ordered Ge0.25Si0.75 (space group #115), Na_Ge, chemically ordered alloy / HSE06 (remark: a charge may not be stable; a further charge may be stable; this method missed its lab check) / q_min (lowest stable charge state) -1 e
ordered In0.75Al0.25As (space group #215), Cr_i, chemically ordered alloy / DD-RSH-CAM (remark: a lower state may be missing; a further charge may be stable; this method missed its lab check) / q_min (lowest stable charge state) 0.00 e
diamond (C), O_C / DD-RSH-CAM (remark: a charge may not be stable) / q_min (lowest stable charge state) -2 e
alpha-quartz SiO2 (space group #154), Au_i / DD-RSH-CAM (remark: a lower state may be missing; this method missed its lab check) / q_min (lowest stable charge state) -1 e
cubic Y2O3 (space group Ia-3), Pt on Y's site, on the 24d site with 6 O neighbours at a mean 2.28 Å / DD-RSH-CAM (remark: a further charge may be stable) / q_min (lowest stable charge state) -3 e
wurtzite BeO (space group P63mc), In on Be's site / DD-RSH-CAM (remark: a charge may not be stable; a further charge may be stable; this method missed its lab check) / q_min (lowest stable charge state) -5 e
3R-MoS2, Al_i / HSE06 (remark: a lower state may be missing; this method missed its lab check) / q_min (lowest stable charge state) 0.00 e
beta-Si3N4, Au_i / DD-RSH-CAM (remark: a lower state may be missing; this method missed its lab check) / q_min (lowest stable charge state) -1 e
hexagonal La2O3 (space group P-3m1), Br on O's site, on the 1a site with 6 La + 6 O neighbours at a mean 2.94 Å / DD-RSH-CAM (remark: a further charge may be stable; this method missed its lab check) / q_min (lowest stable charge state) 0.00 e
zincblende Ge0.5Si0.5, Mg_Ge / r2SCAN with HSE06 band edges / q_min (lowest stable charge state) -2 e
MgO, Co_Mg / DD-RSH-CAM (remark: this method missed its lab check) / q_min (lowest stable charge state) -1 e
2H-WS2, As_i / HSE06 (remark: a lower state may be missing; this method missed its lab check) / q_min (lowest stable charge state) -1 e
α-Al2O3 (space group R-3c), interstitial F / r2SCAN with HSE06 band edges (remark: a lower state may be missing) / q_min (lowest stable charge state) -1 e
WO3 (space group P21/c), interstitial P / r2SCAN with HSE06 band edges (remark: a lower state may be missing; a further charge may be stable) / q_min (lowest stable charge state) 2 e
wurtzite CdS (space group #186), C_S / DD-RSH-CAM (remark: a charge may not be stable; a further charge may be stable) / q_min (lowest stable charge state) -2 e
alpha-Ga2O3 (space group #167), As_i / HSE06 (remark: a lower state may be missing; this method missed its lab check) / q_min (lowest stable charge state) 0.00 e
ferroelectric LiNbO3 (space group R3c), interstitial Al / r2SCAN with HSE06 band edges (remark: a lower state may be missing; a further charge may be stable) / q_min (lowest stable charge state) 2 e
gamma-InSe, N_i / HSE06 (remark: a lower state may be missing; this method missed its lab check) / q_min (lowest stable charge state) -1 e
GaAs, Sr_Ga / DD-RSH-CAM (remark: a lower state may be missing; a further charge may be stable; this method missed its lab check) / q_min (lowest stable charge state) -1 e
GeAsSe (space group #52), B_Se / HSE06 (remark: a charge may not be stable; a further charge may be stable) / q_min (lowest stable charge state) -3 e
ZnTe (space group F-43m), Ru on Zn's site / DD-RSH-CAM / q_min (lowest stable charge state) -1 e
AlSb, Ni_i / r2SCAN+rVV10 with HSE06 band edges (remark: a lower state may be missing; a charge may not be stable) / q_min (lowest stable charge state) -2 e
YAG (Al5Y3O12) (space group #230), Cl_O / HSE06 (remark: a lower state may be missing; the carriers may be the host's own; a charge may not be stable; a further charge may be stable; this method missed its lab check) / q_min (lowest stable charge state) -1 e
B-Ta2O5, W_Ta / DD-RSH-CAM (remark: a charge may not be stable) / q_min (lowest stable charge state) -3 e